PBEsol predicts that an I_Te center (3-fold site) in BiTeO4 [P1] (1 out of 8) (remark: doubtful) has a total magnetic moment per cell of 0.333 μ_B and a maximum spin magnetic moment on a single atom of 0.049 μ_B. PBEsol predicts that an Ir_Be center in BeTe (beryllium telluride) [F-43m] (1 out of 27) (remark: doubtful: the moment doesn't fit the electron count, so bands are partly filled on this k-mesh) has a total magnetic moment per cell of 1.25 μ_B and a maximum spin magnetic moment on a single atom of 0.485 μ_B. r²SCAN gives a Si_B center (site 2 of 4) in Ga3AlB4N8 [P3m1] (doped with 25% silicon) (remark: doubtful: the run may have ended in a false, metastable or unconverged electronic or spin state) a total magnetic moment per cell of 0.400 μ_B and a maximum spin magnetic moment on a single atom of 0.055 μ_B. r2SCAN+D3(BJ)-ATM predicts that an Al_Ge center (site 1 of 2) in ZrTiGe2O8 [P2] (1 out of 4) has a total magnetic moment per cell of 1 μ_B and a maximum spin magnetic moment on a single atom of 0.117 μ_B. GAM predicts that a neutral V_O center in NbOCl2Br [C2] (30-site supercell) has a total magnetic moment per cell of 2 μ_B and a maximum spin magnetic moment on a single atom of 0.717 μ_B. r2SCAN+rVV10 predicts that a neutral V_In center (site 2 of 2) in ScInO3 [R3] (40-site supercell) has a total magnetic moment per cell of 3 μ_B and a maximum spin magnetic moment on a single atom of 0.750 μ_B. r2SCAN+D3(BJ) predicts that a vanadium-for-Ti substitution (site 1 of 2) in 6H-barium metatitanate (1 out of 6) has a total magnetic moment per cell of 1 μ_B and a maximum spin magnetic moment on a single atom of 0.826 μ_B. LDA gives a Co_Ti center in cubic strontium titanium trioxide [Pm-3m] (1 out of 8) a total magnetic moment per cell of 1 μ_B and a maximum spin magnetic moment on a single atom of 0.648 μ_B. r²SCAN predicts that a Mg_Na center in K2NaInBr4 [P2/m] (1 out of 4) has a total magnetic moment per cell of 1 μ_B and a maximum spin magnetic moment on a single atom of 0.079 μ_B. vdW-DF2 gives a Zn_Mn center in Ac2MnNiO6 [C2/m] (1 out of 4) a total magnetic moment per cell of 15 μ_B and a maximum spin magnetic moment on a single atom of 2.834 μ_B. PBEsol gives a neutral V_Ti center in TiMnO4 [P2/c] (24-site supercell) (remark: not the ground state) a total magnetic moment per cell of 8 μ_B and a maximum spin magnetic moment on a single atom of 1.989 μ_B. BEEF-vdW predicts that a neutral Ge-on-P antisite in NaGeP [P3m1] (72-atom cell) has a total magnetic moment per cell of 0.993 μ_B and a maximum spin magnetic moment on a single atom of 0.122 μ_B. HSEsol gives a neutral V_Se center (site 1 of 2) in MnSe (manganese monoselenide) [R-3m] (24-site supercell) (remark: not the ground state) a total magnetic moment per cell of 55.97 μ_B and a maximum spin magnetic moment on a single atom of 4.606 μ_B. MS1 predicts that a neutral Rb interstitial in Rb2MnI6 [Fm-3m] (36-atom cell) has a total magnetic moment per cell of 13 μ_B and a maximum spin magnetic moment on a single atom of 3.682 μ_B. SCAN+rVV10 predicts that a Ga_Cd center in wurtz-stannite Ag2CdSiS4 (1 out of 4) has a total magnetic moment per cell of 0.998 μ_B and a maximum spin magnetic moment on a single atom of 0.296 μ_B. HSE06+D3(BJ) predicts that a Sb_Sn center (site 2 of 4) in VSn4S3Se7 [P3m1] (1 out of 12) (remark: doubtful: the cells may differ in a second way, such as a distortion that only some of them made, so their differences needn't come from the stated change) has a total magnetic moment per cell of 3.148 μ_B. PBEsol+SOC gives Ta substituting for Hf in a sheet of HfSHBr (1 in 9) (remark: doubtful: the moment doesn't fit the electron count, so bands are partly filled on this k-mesh) a total magnetic moment per cell of 0.835 μ_B, a maximum spin magnetic moment on a single atom of 0.418 μ_B and a maximum absolute local orbital moment of 0.052 μ_B. HSE06 gives a Co_Rh center in Mn3Rh2Se8 [C2/m] (1 out of 4) (remark: not the ground state) a total magnetic moment per cell of 22 μ_B and a maximum spin magnetic moment on a single atom of 4.562 μ_B. r2SCANh predicts that a Ru_Zn center in Zn2SiO4 (zinc orthosilicate) [I-42d] (1 out of 16) (remark: doubtful: a missing or small moment may come from starting with too little spin, or none) has a total magnetic moment per cell of 2 μ_B and a maximum spin magnetic moment on a single atom of 1.619 μ_B. r2SCAN+rVV10 predicts that As substituting for O (1-fold site) in a sheet of ZrW2O8 (1 in 24) has a total magnetic moment per cell of 1 μ_B and a maximum spin magnetic moment on a single atom of 0.387 μ_B. r²SCAN gives a neutral Cl vacancy (2-fold site) in Cd3AsCl2Br [Pm] (28-atom cell) a total magnetic moment per cell of 1 μ_B and a maximum spin magnetic moment on a single atom of 0.147 μ_B. r2SCAN+rVV10 gives a Fe_Ni center in Rb2NiF4 [I4/mmm] (1 out of 4) a total magnetic moment per cell of 2 μ_B and a maximum spin magnetic moment on a single atom of 3.499 μ_B. r2SCAN+rVV10 gives Fe substituting for V in LiVSe2 [R3m] (1 in 7) a total magnetic moment per cell of 15 μ_B and a maximum spin magnetic moment on a single atom of 3.502 μ_B. TASK predicts that a Ba_Cs center in Cs2PtF4Cl2 [I4/mmm] (1 out of 8) has a total magnetic moment per cell of 0.992 μ_B and a maximum spin magnetic moment on a single atom of 0.148 μ_B.